Compound; Symmetry; Theory; Lowest q = 0 optical phonon frequency ν_opt (minus sign if imaginary) [1/cm]
SnCN2; No. 166; DFT (PBEsol); 11.39